First-principles data

Compound & Space group & Case & Theory & Remark & Result \\
\hline
Sc3Ru2Pt & - & (101) film, about 12 Å thick ({310} on the underlying cubic axes), with Rh for the outermost Ru & rev-vdW-DF2 & - & work function Φ 3.56 eV \\
(100) Hg2CdS3 surface & No. 119 & film 6.2 angstroms in thickness & optB88-vdW & doubtful: it includes the strain energy of another functional's geometry & γ_surf 0.46 J/m² \\